Calculated properties

alpha-zinc sulphate / r2SCAN, of the electrons alone, at long wavelengths / refractive index 1.692 / birefringence 0.014 [experimental value: refractive index 1.669 (zinkosite, at 589 nm)]